Computed values

| formula | space group | case | theory | remark | result |
|---|---|---|---|---|---|
| LaAlO3 | R-3c | P migration by the interstitial mechanism, rhombohedral, charge -1 | r²SCAN | r2SCAN's barrier changed by -0.32 eV from the smaller supercell to the larger, so it may not be converged in the cell's size | ΔEm for 3D migration 1.15 eV |
| Ag2MgSnS4 | P-42m, #111 | Mg-site Al, optimal growth conditions for forming the defect | r²SCAN with HSE06 band edges | further charges may be stable | formation energy (EF = Eg/2) 0.36 eV |
| m-HfO2 | - | O-site S complexed with O-site N | r²SCAN | a level of N_O–S_O may be missing | (−/+) CTL above the VBM 2.11 eV |
| LiVCl4 | P-1 | - | r²SCAN+U+rVV10 | - | V/N 20.9 A^3/atom |
| (110)-oriented Ti8C4O3 surface | C2/m, #12 | outermost layer Ti (out of 4 Ti), subsurface C2O | r²SCAN | - | electron work function 1.66 eV |
| CaV1.75Al0.25O4 | P21/c | random alloy | r²SCAN+U | - | energy of mixing 4.8 meV atom⁻¹; regular solution parameter Ω 0.155 eV per shared site; mass per unit volume 4.54 g/cc; excess volume relative to Vegard's law 0.1 % |
| Si | - | substitutional Se dopant complexed with a substitutional Ge dopant | r²SCAN | - | lowest obtained energy ΔE_min at 3.85 Å defect spacing and charge +2, measured from the closest-pair configuration 0.07 eV; lowest obtained energy ΔE_min at 4.52 Å defect spacing and charge +2, measured from the closest-pair configuration 0.07 eV; lowest obtained energy ΔE_min at 5.45 Å defect spacing and charge +2, measured from the closest-pair configuration 0.07 eV |
| (110)-oriented BaLa2PtO5 surface | P4/mbm, #127 | outermost layer half a plane of Ba2O2, subsurface La | r²SCAN | - | γ_surf 1.24 J/m2 |